Simulation summary

Task: estimate the r2SCAN on HSE06 geometries result for the germanium–strontium complex (Ge<sub>Zr</sub>–Sr<sub>Zr</sub>) in monoclinic O<sub>2</sub>Zr in P2<sub>1</sub>/c (charge -1, spin 1/2, about C1 symmetry, nucleus: Zr with 7 O at 2.07 to 2.21 Å, 2.16 Å from the atom with the most spin) (remark: this charge is never the stable one; the isotropic part lacks core polarization; in a test radical the isotropic part was over 25% off the all-electron value).
Answer: axial hyperfine parameter b of ⁹¹Zr (defined by A∥ = a + 2b) 0.32 MHz